## CeIrOsTh in #38
r²SCAN results
net moment: 0.0 μB per atom

## AsCl3P2Si3 in #157
r²SCAN+rVV10 results
net moment: 0.0 μB per atom